First-principles data

GGA-PBEsol gives tetragonal Ti2La3N3O4 (space group I-4m2) a hole effective mass (harmonic mean over directions) of 0.565 m0.
GGA-PBEsol gives monoclinic Al3B5N8 (space group Cm) (uniaxial [100] strain of +2%) (remark: doubtful) a hole effective mass (harmonic mean over directions) of 0.763 m0.
LDA gives triclinic SnZnNa2O4 (space group P1) (remark: doubtful) a hole effective mass (harmonic mean over directions) of 1.889 m0.
AM05 gives wurtzite aluminium antimonide (under biaxial strain of +0.75% in the (0001) plane) a hole effective mass (harmonic mean over directions) of 0.222 m0. Measurements on unstrained AlSb (zincblende, F-43m) find a hole mass of 0.4 m_e (300 K).